[r2SCAN shifted to the HSE06 gap] Cu3 F9 Rh1 [Cc, no. 9]: static index of refraction (electronic only) = 1.71, electronic contribution to the dielectric constant = 2.92, 589 nm refractive index = 1.76, Δn (long-wavelength limit) = 0.106, birefringence Δn at 589 nm = 0.130, Vd = 18
[r2SCAN+U shifted to the HSE06 gap] F6 Fe1 Ga1 In1 [C2, no. 5]: static index of refraction (electronic only) = 1.61, electronic contribution to the dielectric constant = 2.59, 589 nm refractive index = 1.65, Δn (long-wavelength limit) = 0.006, birefringence Δn at 589 nm = 0.010, Vd = 23
[r2SCAN+U shifted to the HSE06 gap] Ca4 O11 Ti4 [P1, no. 1]: static index of refraction (electronic only) = 2.46, electronic contribution to the dielectric constant = 6.06, 589 nm refractive index = 2.47, Δn (long-wavelength limit) = 0.125, birefringence Δn at 589 nm = 0.768, E_onset (direct absorption, α = 1/μm) = 1.12 eV
[r2SCAN shifted to the HSE06 gap + spin-orbit coupling] Br4 Cu2 Rb1 Tl1 [I222, no. 23]: static index of refraction (electronic only) = 1.97, electronic contribution to the dielectric constant = 3.89, 589 nm refractive index = 2.05, Δn (long-wavelength limit) = 0.033, birefringence Δn at 589 nm = 0.028, Vd = 17
[r2SCAN shifted to the HSE06 gap] Al2 F2 O4 Sn1 [Pnma, no. 62]: static index of refraction (electronic only) = 1.67, electronic contribution to the dielectric constant = 2.79, 589 nm refractive index = 1.69, Δn (long-wavelength limit) = 0.020, birefringence Δn at 589 nm = 0.024, Vd = 50
[r2SCAN shifted to the HSE06 gap] Rb4MgCdPb2 [C2/m]: static index of refraction (electronic only) = 3.56, electronic contribution to the dielectric constant = 12.7, 589 nm refractive index = 2.63, Δn (long-wavelength limit) = 0.855, birefringence Δn at 589 nm = 1.345, E_onset (direct absorption, α = 1/μm) = 0.66 eV
[r2SCAN+rVV10 shifted to the HSE06 gap] C18H26N4NiO4 [P-1]: static index of refraction (electronic only) = 1.69, electronic contribution to the dielectric constant = 2.84, 589 nm refractive index = 1.72, Δn (long-wavelength limit) = 0.241, birefringence Δn at 589 nm = 0.276, Vd = 30
[r2SCAN+rVV10 shifted to the HSE06 gap] ReBrCl6 [C2/c]: static index of refraction (electronic only) = 2.39, electronic contribution to the dielectric constant = 5.71, 589 nm refractive index = 2.91, Δn (long-wavelength limit) = 0.663, birefringence Δn at 589 nm = 1.620, E_onset (direct absorption, α = 1/μm) = 1.24 eV
[r2SCAN+rVV10 shifted to the HSE06 gap] Bi2 Cs3 K1 Na2 [P3m1, no. 156]: static index of refraction (electronic only) = 2.80, electronic contribution to the dielectric constant = 7.85, 589 nm refractive index = 3.20, Δn (long-wavelength limit) = 0.166, birefringence Δn at 589 nm = 0.287, E_onset (direct absorption, α = 1/μm) = 0.82 eV
[r2SCAN shifted to the HSE06 gap] MnSbS2Cl [C2/m]: static index of refraction (electronic only) = 2.70, electronic contribution to the dielectric constant = 7.30, 589 nm refractive index = 2.96, Δn (long-wavelength limit) = 0.366, birefringence Δn at 589 nm = 0.507, E_onset (direct absorption, α = 1/μm) = 2.76 eV
[r2SCAN shifted to the HSE06 gap + spin-orbit coupling] Br3 Cs1 Na1 Tl1 [P2_1/m, no. 11]: static index of refraction (electronic only) = 1.89, electronic contribution to the dielectric constant = 3.57, 589 nm refractive index = 1.96, Δn (long-wavelength limit) = 0.077, birefringence Δn at 589 nm = 0.092, Vd = 17
[r2SCAN shifted to the HSE06 gap] Ca2 In1 O6 Ru1 [C2/m, no. 12]: static index of refraction (electronic only) = 2.28, electronic contribution to the dielectric constant = 5.19, 589 nm refractive index = 2.44, Δn (long-wavelength limit) = 0.043, birefringence Δn at 589 nm = 0.081, E_onset (direct absorption, α = 1/μm) = 2.59 eV
[r2SCAN shifted to the HSE06 gap] Au1 Ge1 Sc1 [F-43m, no. 216]: static index of refraction (electronic only) = 4.23, electronic contribution to the dielectric constant = 17.9, 589 nm refractive index = 5.43, E_onset (direct absorption, α = 1/μm) = 1.27 eV, calculated absorption onset relative to the band gap = 0.77 eV, E_onset (direct absorption, α = 10/μm) = 1.51 eV
[r2SCAN shifted to the HSE06 gap] Na1 O4 Rb1 Zn3 [Cm, no. 8]: static index of refraction (electronic only) = 1.85, electronic contribution to the dielectric constant = 3.41, 589 nm refractive index = 1.91, Δn (long-wavelength limit) = 0.040, birefringence Δn at 589 nm = 0.052, Vd = 15
[r2SCAN+U shifted to the HSE06 gap] Mg1 Ni2 O4 [Cm, no. 8]: static index of refraction (electronic only) = 2.63, electronic contribution to the dielectric constant = 6.90, 589 nm refractive index = 3.12, Δn (long-wavelength limit) = 0.235, birefringence Δn at 589 nm = 0.501, E_onset (direct absorption, α = 1/μm) = 1.78 eV
[r2SCAN shifted to the HSE06 gap] H4 K2 Li1 Rb1 [Cmcm, no. 63]: static index of refraction (electronic only) = 1.60, electronic contribution to the dielectric constant = 2.55, 589 nm refractive index = 1.64, Δn (long-wavelength limit) = 0.012, birefringence Δn at 589 nm = 0.012, Vd = 19